Simulation summary

r2SCAN+rVV10 run on 1T-tantalum(IV) sulfide, point defect Y_Ta, 1/9 substitution finished: substitution energy = -1.63 eV
HSE06 hybrid DFT run on hexagonal magnesium boron nitride, point defect Se_Mg (3-fold site), 1/24 substitution finished: computed widest gap near the Fermi level = 1.280 eV, computed gap between filled and empty levels = 1.280 eV